PBEsol run on BrSbSr2(101) surface (No. 141), 11.6 Å film finished: VBM depth below vacuum = 2.99 eV
r2SCAN run on I3Y, nanosheet finished: VBM depth below vacuum = 6.91 eV